Simulation summary

Ti3Co3NiPtAl2 (space group No. 8) by PET-OMat-S (machine-learned potential) → formation energy -0.58 eV/atom